Crystal & Symmetry & Case & Functional & Remark & Mean radial displacement of the defect's first coordination shell (positive outward) [Å] & Maximum host-atom displacement [Å] \\
\hline
FePt9Cu2 & P4/mmm & neutral Pt vacancy (site 1 of 4), 48-atom cell & r2SCAN & not the ground state & -0.068 & 0.078 \\
ScFe2SnO6 & No. 146 & neutral Fe-on-Sc antisite defect, simulation box of 40 atoms & r2SCAN & - & -0.023 & 0.115 \\
HfTa3C4 & No. 139 & neutral vacancy on the Ta sublattice (site 2 of 2), simulation box of 32 atoms & r2SCAN & - & 0.075 & 0.109 \\
K2FeGeTe4 & No. 121 & neutral vacancy on the K sublattice, simulation box of 32 atoms & r2SCAN & - & -0.068 & 0.438 \\
Ti5Ni4P4 & No. 2 & neutral Ni-on-P antisite defect, simulation box of 26 atoms & r2SCAN & - & 0.005 & 0.059 \\
Sr2PtNiO6 & No. 148 & neutral vacancy on the Sr sublattice, simulation box of 40 atoms & r2SCAN & - & 0.069 & 0.184 \\
FeRh2Pt & No. 123 & neutral Fe-on-Pt antisite defect, simulation box of 32 atoms & r2SCAN & - & -0.020 & 0.052 \\
Sr2AuGe3 & Fmmm & neutral Au vacancy, 24-atom cell & r2SCAN & - & -0.073 & 0.081 \\
WMo2VTe8 & Pmm2 & neutral Te vacancy (site 3 of 4), 24-atom cell & r2SCAN+rVV10 & doubtful: the cell, or its vacuum, may be too small for this result & 0.499 & 1.703 \\
HfPdNiAl & P-6m2 & neutral Al-on-Pd antisite, 32-atom cell & r2SCAN & - & 0.013 & 0.205 \\
LaPdHg & No. 157 & neutral vacancy on the Hg sublattice, simulation box of 27 atoms & r2SCAN & - & 0.034 & 0.094 \\
PdAgO2 & No. 10 & neutral vacancy on the Pd sublattice (4-fold site), simulation box of 24 atoms & r2SCAN & - & 0.156 & 0.769 \\
GeSH2 & No. 8 & neutral S-on-Ge antisite defect, simulation box of 36 atoms & r2SCAN+rVV10 & - & 0.042 & 0.249 \\
CaH12O6Cl2 & No. 150 & neutral vacancy on the O sublattice (4-fold site), simulation box of 42 atoms & PBEsol & - & -0.547 & 0.554 \\
Y2TaPd9 & P4/mmm & neutral Pd vacancy (site 4 of 4), 24-atom cell & r2SCAN & - & -0.040 & 0.146 \\
La2YO3 & No. 164 & neutral vacancy on the La sublattice, simulation box of 24 atoms & r2SCAN & - & 0.054 & 0.085 \\